At the HSE level, the (111) Cu₂BaO₃ surface (Cmmm) (O-terminated, with Cu beneath, from the bulk band edges) shows an IP of 4.9 eV.
According to r²SCAN, the (11-1) IrSrBa₂O₆ surface (C2/m) (O-terminated, with SrIrO₂ beneath, from the bulk band edges) has an electron affinity χ of 3.5 eV.
At the r²SCAN level, the (11-3) double perovskite IrNiLa₂O₆ surface (O-terminated, with 3 O beneath) shows a surface energy of 1.4 J m-2.
At the r²SCAN level, a (0001)-oriented surface of Zr₂TlC (zirconium thallium carbide) (P6₃/mmc) (Zr-terminated, with C beneath and, on the other side, Tl-terminated, with Zr beneath) shows a mean E_surf of 1.68 J m-2 and an isotropic part of the mean tensile surface stress of 2.3 N/m.
At the HSE level, hydrogen in an interstitial position in Zn₂CdMg₂Te₅ (I-4m2) shows a (1+/1-) defect level above the top of the valence band of 1.14 eV and a (1+/1-) defect level below the bottom of the conduction band of 1.19 eV.
According to r²SCAN+rVV10 with HSE06 band edges, Pr vacancy in NaPrTe2 (Fd-3m) (in the growth that favours it most) (remark: further charges may be stable) has a formation energy with the Fermi level at midgap of 2.24 eV.
According to r²SCAN with HSE06 band edges, Mo vacancy in MgMo3S4 (P-1) (site 2i at 0.46 0.1 0.77, in the growth that favours it most) (remark: further charges may be stable) has a formation energy with the Fermi level at midgap of 2.02 eV.
According to r²SCAN+rVV10, a substitutionally disordered alloy of PbS₀.₅₁₁Se₀.₄₈₉ (Fm-3m) has an average first-neighbour Pb–Se interatomic distance of 3.05 Å and an average first-neighbour Pb–S interatomic distance of 2.99 Å.
According to r²SCAN+rVV10, TiSnSe4 (C2/m) has a layer thickness z_max − z_min from atomic coordinates of 3.11 Å, a centre-to-centre layer separation in the crystal of 6.05 Å and a minimum interatomic separation between neighbouring layers of 3.59 Å.
According to r²SCAN, the (110) Sn₁₃Ni₄Ca₇ surface (P4/m) (terminated by a half layer of Ca₃Sn, with Sn beneath) has a work function of 3.2 eV.
At the r²SCAN+rVV10 level, a (100)-oriented surface of InTeCl (indium telluride chloride) (P2₁/c) (TeCl-terminated, with In beneath) shows a surface energy of 0.2 J m-2.
According to r²SCAN+U, the (01-12) NiPbF₆ surface (R-3) (F-terminated, with 2 F beneath) has a filled surface-state position with respect to the VB maximum of 0.25 eV and a direction-averaged surface stress (tensile positive) of 0.1 N/m.
According to r²SCAN, the (301) IrNi₈ surface (I4/mmm) (IrNi8-terminated, with IrNi8 beneath) has a surface energy of 2.1 J m-2.
According to r²SCAN+rVV10, a dilute Al solute in Sb4Te3 (R-3m) (remark: it replaces Sb; with a chemical potential of 0.0 eV for the replaced atom) has a heat of solution with respect to the pure elemental solute of -0.62 eV.
According to HSE, an oxygen-on-nitrogen substitution in Ba₂NH (barium hydride nitride) (R-3m) (remark: further charges may be stable) has a (1+/0) defect level above the top of the valence band of 1.98 eV and a (1+/0) defect level below the bottom of the conduction band of 0.00 eV.
At the r²SCAN with HSE06 band edges level, an yttrium-on-strontium antisite in double perovskite YSr₂SbO₆ (optimal growth conditions for forming the defect) shows a defect formation energy ΔHD,q (q = +1, EF = EV) of -2.45 eV and a defect formation energy ΔHD,q (q = -1, EF = EV) of 6.98 eV.